Compound  Space group  Case  Theory  Remark  Result
bixbyite In2O3  #206  pair made of molybdenum replacing indium and aluminum replacing indium, charge +3, C1 symmetry  RPBE at r²SCAN's lattice  the structure may be metastable in r2SCAN; further local modes may be missing  bond length Al-O (the shortest at the defect) 1.888 Å
hydroxylated β-Ga2O3(010), with 5.8 terminal OH and 5.8 bridging OH per nm²  -  Al atom (in C4H10AlO; bonded to O and C, and to 3 O of the surface) of the adsorbed product of the step O-H* + AlMe2(OiPr) → O-AlMe(OiPr)* + CH4, coverage 0.73 per nm²  r²SCAN+rVV10  the product may have lower forms  bond length Al-O 1.88 Å; bond length Al-C 1.99 Å; shortest bond length Al-O (to the surface) 1.81 Å; longest bond length Al-O (to the surface) 1.99 Å; height above the adsorbate-free surface's top heavy atom -0.1 Å